Crystal & Space group & System & Functional & Remark & Result \\
\hline
α-SiO$_2$ (cristobalite) (101) functionalized with 4.9 NH$_2$ groups per nm² & - & etch step (*O)2SiF2 + HF(g) + H2O(g) → (*O)SiF3 + *OH + H2O(g) (HF breaking the Si-O back bond, with H2O as the proton's relay; once the site has reacted with 1 HF), cell area 1.63 nm² & transition-state theory on RPBE//r2SCAN+rVV10 & r2SCAN+rVV10 missed its lab check on barriers; the surface is metastable, as it has a lower form & log10 k (k in s⁻¹, reaction from the adsorbed state, 25 °C) -16.8; log10 k (k in s⁻¹, reaction from the adsorbed state, 250 °C) -4.9; log10 k (k in s⁻¹, reaction from the adsorbed state, 600 °C) 1.4 \\
β-Si$_3$N$_4$(0001) (NH$_2$: 6.0 nm⁻², NH: 6.0 nm⁻²) & - & band of the N-C stretch of CH2 bonded to C and N (mixed with the rock of CH3 bonded to C; C-C stretch of CH3 bonded to C; one mode per cell) at the reacting site after the step N-Hf(NH2)(NEtMe)2* + NH3 → N-Hf(NH2)2(NEtMe)* + HNEtMe (earlier: Hf(NEtMe)4 binds at N-H and loses NEtMe as HNEtMe, then NH3 replaces the grafted group's NEtMe with NH2, releasing HNEtMe), 1.5 nm² surface cell & r2SCAN+rVV10 & not checked against measurements; the product may have lower forms & per-cell infrared absorption intensity for light polarized normal to the surface 0.2 km/mol \\
zinc-blende GaAs & F$\bar{4}$3m, #216 & vacancy–oxygen complex (Vac$_{\mathrm{Ga}}$–O$_{\mathrm{As}}$), charge 0, C3v symmetry, local vibrational mode: the only one, 2-fold degenerate & HSE06 at r2SCAN's lattice & another spin is lower in r2SCAN & ω$_{harm}$ (64-site cell, 1 k-point) 410 cm⁻¹ \\
one monolayer of PbGeS$_2$ in the SnS structure type, oriented with Ge,S above and Pb,S below & - & uniform ferroelectric switching at fixed lattice constants, s = path length over every atom & r2SCAN+rVV10 & not checked against measurements & metal-atom polar displacement along the armchair axis (s = 0.13 Å) 0.35 Å; metal-atom polar displacement along the armchair axis (s = 0.25 Å) 0.27 Å; metal-atom polar displacement along the armchair axis (s = 0.37 Å) 0.19 Å; metal-atom polar displacement along the armchair axis (s = 0.51 Å) 0.09 Å; metal-atom polar displacement along the armchair axis (s = 0.65 Å) -0.01 Å; metal-atom polar displacement along the armchair axis (s = 0.81 Å) -0.15 Å \\
w-AlN & - & nickel replacing aluminum, charge +1, spin 1, about C3v symmetry, nucleus: Al with 4 N at 1.89 Å, 5.03 Å from the atom with the most spin & HSE06 & may be spin-contaminated & aluminum-27 nuclear quadrupole coupling eQV_zz/h 0.47 MHz; Voronoi spin population of the atom 0.002 electrons; atomic d spin population ρ$_d$ (PAW sphere) 0.001 electrons \\
monoclinic ZrO$_2$ & P2$_1$/c, #14 & chlorine–aluminum complex (Cl$_{\mathrm{O}}$–Al$_{\mathrm{Zr}}$), charge -1, spin 1/2, on the O site with 3 Zr at a mean 2.09 Å, about C1 symmetry, nucleus: Zr with 7 O at 2.05 to 2.31 Å, 5.65 Å from the atom with the most spin & HSE06 & hardly checked against measurements for such a metal; much of the isotropic part may be the PAW potential's error; the isotropic part is numerically unsure by about 3 MHz; the orbital term is left out, and may be large; the isotropic part lacks core polarization & ⁹¹Zr hyperfine interaction tensor eigenvalue closest to zero -5.57 MHz; ⁹¹Zr hyperfine interaction tensor eigenvalue of second-largest magnitude -6.58 MHz; largest-magnitude principal value of the ⁹¹Zr hyperfine tensor -7.00 MHz \\
Ru(0001) with no preadsorbed species & - & band of the in-plane vibration of H bonded to three Ru (2 modes per cell) at the reacting site after the step Pt(MeCp)Me3 → C9H15Pt* + H* (Pt(MeCp)Me3 dissociates at a C-H bond of the ring's methyl), 1.0 nm² surface cell & r2SCAN+rVV10 & such values missed their lab check in r2SCAN+rVV10; the product may have lower forms & ω$_{harm}$ (lowest mode of the band) 706 cm⁻¹; maximum harmonic wavenumber among the band's modes 735 cm⁻¹ \\
GaN (gallium nitride) & P6$_3$mc, #186 & Be_i at a pure-edge threading dislocation with b = 1/3⟨11-20⟩, Burgers vector 1/3⟨11-20⟩, line along [0001], glide plane (1-100), core structure: 8 ring, one defect per 10.4 Å of line & r²SCAN & not checked against measurements & +2/+1 charge-state transition energy at the dislocation core, referenced to the bulk valence band edge 0.62 eV; +1/0 charge-state transition energy at the dislocation core, referenced to the bulk valence band edge 0.62 eV; 0/-1 charge-state transition energy at the dislocation core, referenced to the bulk valence band edge 1.53 eV; -1/-2 charge-state transition energy at the dislocation core, referenced to the bulk valence band edge 1.77 eV \\
rutile TiO2 with 2 La for Ti and 1 W for Ti in 16 formula units & - & lowest arrangement found, stress-free, space group P1 & r2SCAN+rVV10 & not checked against measurements; the rutile cell is partly reconstructed; the rutile cell can't hold a distortion that may lower it & effective coordination number (ECoN) of W 5.2; largest deviation of W from its ideal lattice site 0.22 Å; mean distance between lanthanum and its coordinating neighbours 2.381 Å; minimum first-shell bond length R$_{min}$ of La 2.316 Å; effective coordination number (ECoN) of La 6.2; largest deviation of La from its ideal lattice site 0.23 Å \\
Ir(111) with no preadsorbed species & - & band of the symmetric C-H stretch of CH3 bonded to Ir (one mode per cell) at the reacting site after the step GaMe3 → GaMe2* + Me*, 1.0 nm² surface cell & PBEsol & such values missed their lab check in r2SCAN+rVV10; the product may have lower forms & harmonic frequency 2921 cm⁻¹ \\
W(110), with half a layer of O in threefold hollows (2×1) & - & band of the symmetric N-C stretch of CH3 bonded to N (one mode per cell) at the reacting site after the step SiMe3(NMe2) → SiMe3* + NMe2*, 1.1 nm² cell & r2SCAN+rVV10 & the product may have lower forms & average length of the stretching bonds 1.471 Å; k$_∥$ (Cartesian, interatomic, along the bond) 17.0 eV/Å² \\
A-type La$_2$O$_3$ & - & tin replacing lanthanum, spin magnetic moments of 0 and 1 μB in charge states +1 and 0, respectively, metastable in charge state 0 & DD-r2SCAN & one charge is never the lowest (negative U); the host also self-traps holes; such values missed their lab check & vertical transition energy for radiative hole capture, initial charge state 0 1.69 eV \\